When bis(cyclopentadienyl)dimethylhafnium adsorbed on a full inhibitor layer of acetic acid (bound by AcOH + OH* → C2H3O2* + H2O; 3.4 per nm²), less one molecule per cell, on amorphous SiO2 with 4.1×10¹⁴ OH/cm² (1.45 nm² cell) is calculated with transition-state theory on ωB97M-V//r2SCAN+rVV10 (remark: not checked against measurements; one patch of a glass that a learned potential made; the slab has a lower form; with estimated vibrations), the kB T² d ln k_des/dT for molecular desorption at 250 °C is 0.77 eV, the log10 of the rate coefficient for molecular desorption in s⁻¹ at 150 °C is 8.6, the log10 of the rate coefficient for molecular desorption in s⁻¹ at 250 °C is 10.4 and the log10 of the rate coefficient for molecular desorption in s⁻¹ at 350 °C is 11.5.